DFT results

r²SCAN gives a Zn atom (bonded to 4 O; 3.57 Å from the defect) at an O vacancy holding one H (charge +1; as H on metal; the missing O was bonded to 3 In; nearest metals In at 2.1 Å, In at 2.2 Å, In at 2.9 Å, In at 3.5 Å and Zn at 3.6 Å) in amorphous oxide of In and Zn in the atomic ratio 1:5 (remark: such values missed their lab check; a learned potential made the glass) a quadrupole coupling C_Q of ⁶⁷Zn of 15.6 MHz and a field-gradient asymmetry η of 0.52. r2SCAN+rVV10 predicts that an O atom (bonded to H and O, and to Hf of the surface; donating an H bond to O) of intact adsorbed H2O2 on monoclinic HfO2(-111) hydroxylated to 2.3 bridged and 2.3 terminal OH groups/nm² (θ = 0.76 nm⁻²) has a bond length O-H of 1.02 Å, a bond length O-O of 1.45 Å, a bond length O-Hf (to the surface) of 2.30 Å, a hydrogen-bond length from H to its acceptor (donated to O) of 1.57 Å and a height above the adsorbate-free surface's top heavy atom of 0.4 Å. r²SCAN gives In at the Σ3 (112)[1-10] symmetric tilt grain boundary in fcc Cu (one solute atom per 0.63 nm²) (remark: this method missed its lab check) a segregation energy from a substitutional site in bulk Cu (negative if bound) (most stable site) of -0.37 eV. r2SCAN+rVV10 gives the band of the symmetric C-H stretch of CH3 bonded to C (one mode per cell) at the reacting site after the step EtSH → SEt* + H* (EtSH dissociates at a bond to H) on bare Co(0001) (0.8 nm² cell) (remark: such values missed their lab check in r2SCAN+rVV10; the product may have lower forms) a harmonic wavenumber of 2999 cm-1, an anharmonic wavenumber (Morse estimate) of 2865 cm-1 and a harmonic wavenumber with D in place of H of 2155 cm-1. ωB97M-V//ωB97X-D3(BJ) predicts that the gas-phase dissociative electron attachment e⁻ + ZrOF2 → ZrOF⁻ + F (remark: not checked against measurements) has a thermochemical threshold energy at 0 K of 5.09 eV. PBE0-D3(BJ)//ωB97X-D3(BJ) gives the gas-phase dissociation GeHMeCl → GeHCl + CH3 (remark: not checked against measurements) a bond dissociation energy at 0 K of 1.83 eV. transition-state theory on r2SCAN+rVV10 predicts that HfCl4 adsorbed on a full inhibitor layer of pyridine (bound by pyridine → C5H4N* + ½ H2; 4.7 per nm²), less one molecule per cell, on bare W(110) slab (10 Pa gas pressure, 1.48 nm² cell) (remark: not checked against measurements; the inhibitors move aside, over an unknown barrier; with estimated vibrations) has a log10 of the equilibrium fractional coverage by the intact molecule, ignoring reactions (250 °C) of 0.0. r2SCAN ΔSCF predicts that C on Si's site next to Sb on Si's site in diamond cubic Si (Fd-3m) (charge -1, atom: C with 3 Si at 1.87 to 1.89 Å, part of the defect) (remark: such values missed their lab check; one k-point can split like atoms by about 0.3 eV) has a core-level C 1s binding-energy shift (relative to C on Si's site at charge 0) of -2.11 eV, an initial-state part of the C 1s shift (relative to C on Si's site at charge 0) of -1.73 eV and a final-state (screening) part of the C 1s shift (relative to C on Si's site at charge 0) of -0.38 eV. HSE06 on r2SCAN geometries predicts that a Ga atom (bonded to 4 O; to 5 O without the defect; 2.34 Å from the defect) at an O vacancy holding one H (charge +1; as H on metal; the missing O was bonded to 1 In and 3 Ga; nearest metals Ga at 1.6 Å, Ga at 2.3 Å, In at 2.4 Å, Ga at 2.5 Å and Ga at 3.1 Å) in amorphous In-Ga-Zn oxide (In:Ga:Zn = 1:3:2) (remark: such values missed their lab check; a learned potential made the glass) has a quadrupole coupling C_Q of ⁷¹Ga of -14.1 MHz. PBEsol predicts that a rutile cell of 8 TiO2 formula units with 1 Ti replaced with Mg and 1 O atom removed (lowest-energy config. found, (101) film strained to match MoO2, s.g. P1, ideal rutile axes, monodomain, 0 K, const. strain) (remark: the same calculation in r2SCAN+rVV10 missed its lab check; for one orientation of the dopants; the cell is polar, so this may be a frozen ferroelectric's response; undoped rutile TiO2 comes out much too soft) has a permittivity between fields of ±1 MV/cm (normal to the film) of 110, a polarization induced by 1 MV/cm (normal to the film, in the stiffer sense) of 7.17 μC/cm² and an energy density stored at 1 MV/cm (normal to the film, in the stiffer sense) of 3.29 J/cm³. B2GP-PLYP-D3(BJ)//ωB97X-D3(BJ) gives gaseous FeMe (name: methyliron) (remark: not checked against measurements; spin-contaminated) a vertical ionization energy of 6.84 eV, an adiabatic ionization energy of 6.84 eV, a vertical electron affinity of 0.76 eV, an adiabatic electron affinity of 0.85 eV and an anion vertical detachment energy of 0.89 eV. TASK on r2SCAN geometries gives In2O3 in the Ia-3 structure with 3.12% substitution of In by Ta (9.5×10²⁰ cm⁻³) (neutral impurity under periodic boundary conditions, site surrounded by 6 O, site-symmetry group 2, cell held at the undoped r2SCAN lattice, without spin-orbit coupling) (remark: the same calculation in HSE06 missed its lab check; another form is close in energy, and other methods may prefer it) a Fermi level above the valence band edge of 4.174 eV, a rise of the absorption edge of 1.531 eV, an optical effective mass of the electrons of 0.530 m_e and a unscreened plasma energy of 2.23 eV. HSE06 gives the point defect C_Hf in ordered Hf0.5Zr0.5O2 (P-1, #2) (ordered alloy) (remark: a charge may not be stable; the host's gap may be too narrow) a transition level above valence band (0/-1) of 4.72 eV, a transition level below conduction band (0/-1) of 0.73 eV, a transition level above valence band (-1/-2) of 4.75 eV and a transition level below conduction band (-1/-2) of 0.70 eV. r²SCAN gives an O atom (bonded to 2 Ga and 2 Zn; 3.75 Å from the defect) at interstitial H (charge -1; as a hydroxyl; nearest metals In at 2.6 Å, In at 2.7 Å, In at 2.8 Å, In at 2.8 Å and Zn at 3.1 Å) in amorphous In-Ga-Zn oxide (In:Ga:Zn = 4:2:3) (remark: such values missed their lab check; a learned potential made the glass; it may ionize in a larger cell; metals trap two of the electrons, and in HSE06 such forms are almost never as stable as charge +1; includes a lasting rearrangement of the glass) a quadrupole coupling C_Q of ¹⁷O of -2.43 MHz and a field-gradient asymmetry η of 0.45. HSE06 on r2SCAN geometries predicts that an O atom (bonded to 2 In and 2 Ga; 2.71 Å from the defect) at interstitial H (charge +1; as a hydroxyl; nearest metals Ga at 2.5 Å, Ga at 2.6 Å, In at 2.7 Å, In at 3.0 Å and In at 3.0 Å) in amorphous oxide of In and Ga in the atomic ratio 1:1 (remark: such values missed their lab check; a learned potential made the glass; the sign means little, as η is near 1) has a quadrupole coupling C_Q of ¹⁷O of -2.96 MHz. HSE06 on r2SCAN+rVV10 geometries predicts that wurtzite AlN with Be on 8.33% of the cation sites and O on 8.33% of the anion sites (fully relaxed, one Al44Be4N44O4 SQS, lowest unconstrained polarization switching pathway found for 48 f.u.) has a computed band gap (at the transition state) of 5.06 eV. vdW-DF2 gives PCl3 adsorbed on the clean TiN(100) surface (coverage 0.86 per nm², reacted: split into PCl2 (on Ti) and Cl (on Ti), 1 P-Cl bond opened) (remark: the same calculation in r2SCAN+rVV10 missed its lab check) a reactive adsorption energy from the gas (negative if exothermic) of -3.06 eV. scalar-relativistic MP2 predicts that an isolated Ar⁰–Ar⁰ atom pair (unrestricted formalism, lowest electronic state obtained) (remark: unlike r2SCAN's) has a net number of unpaired spins (1.4 Å apart) of 0.00. ωB97M-V//ωB97X-D3(BJ) predicts that the gas-phase dissociation MgCp(SH)⁻ → MgCp⁻ + SH (remark: not checked against measurements) has a dissociation energy at 0 K of 2.86 eV. TASK on r2SCAN geometries gives SnO2 (P42/mnm) doped on the O site at an atomic ratio F/(F+O) of 2.08% (1.1×10²¹ cm⁻³) (periodically doped with neutral impurities, r2SCAN cell parameters from before doping, excluding SOC) (remark: not checked against measurements) a Fermi level above the conduction band edge (undoped host with as many electrons in rigid bands) of 1.210 eV and a density of states at the Fermi level (undoped host with as many electrons in rigid bands) of 1.8e+21 per eV per cm³. ωB97X-D3(BJ) gives the gas-phase oxidative addition CuCl + CH3OH → CuH(CH3O)Cl (remark: a species has a lower, rearranged form; a species is a high-lying triplet, not what would really form) a reaction entropy at 298 K and 1 bar of -104.5 J/(mol K) and a zero-point contribution to the reaction enthalpy of -16.7 kJ/mol. HSE06 (relaxed in HSE06) predicts that nitrogen substituting for oxygen in amorphous indium gallium zinc oxide (In:Ga:Zn = 1:1:2) (Fermi level at the conduction-band minimum, relative to ½N2 and ½O2) (remark: a learned potential made the glass; not checked against measurements, and a related check on crystals missed) has a standard deviation over sites of the formation energy (charge +1) of 0.52 eV, a standard deviation over sites of the formation energy (charge 0) of 0.19 eV and a standard deviation over sites of the formation energy (charge -1) of 0.28 eV. rev-vdW-DF2 gives the surface reaction SiN(CH3)2* + H* → HN(CH3)2* + Si* on the Si-terminated tetragonal WSi2(112) surface (remark: this method missed its lab check; the saddle is only one stage's, and another may be higher; DFT didn't follow the whole path) an activation barrier from the separately adsorbed reactants of 1.18 eV. transition-state theory on optB88-vdW//r2SCAN+rVV10 (no better than guessing on published processes) predicts that the initial uptake of HfCl4 after the inhibitor trimethoxy(propyl)silane (100 Pa; a layer with a one-molecule gap in each cell wherever it stays) on clean copper (111) versus OH-terminated amorphous HfO2 (6.7 OH/nm²) (under 10 Pa of precursor) (remark: r2SCAN+rVV10 missed its lab check on sticking probabilities; first steps on ideal surfaces, not a film's selectivity; one patch of a glass that a learned potential made; the limits are for a further step that takes 1 s or no time; this approach missed its lab check on selectivity) has a lower limit of log10 of the uptake rate on Cu(111) over that on HfO2 (150 °C) of -8.1 and a upper limit of log10 of the uptake rate on Cu(111) over that on HfO2 (150 °C) of 0.0.